First-principles data

At the PET-OMat-S (machine-learned potential) level, Ni2CuSb (space group Fm-3m) shows a mean atomic volume of 13.4 A^3/atom.